[r²SCAN+U] triclinic CrV₃Sb₂(PO₄)₆ (No. 1): m_e* at 4° from c = 18 m_e
[r²SCAN+U] PbBi2Fe2TiO9 (Cmm2): principal EFG component V_zz at the Fe site = -4.74 ×10²¹ V/m², asymmetry parameter of the electric field gradient at Fe = 0.47, principal EFG component V_zz at the Ti site = 1.46 ×10²¹ V/m², asymmetry parameter of the electric field gradient at Ti = 0.72, Ti quadrupolar coupling magnitude = 8.73 MHz, highest NQR transition frequency for Ti = 1.77 MHz
[r²SCAN] Ba2SiS8O28 (P21/c): E_above_hull = 0.0 meV/atom, cohesive energy = 4.60 eV per atom, crystallographic density D_x = 2.70 g/cm³
[r²SCAN] rhombohedral RbOsF₆ (No. 166): net magnetization = 0.0 μ_B/atom